(010) InAlN$_2$ surface in Pna2$_1$, 6.6 Å thick by HSE06 hybrid DFT => electron affinity (EA) 3.7 eV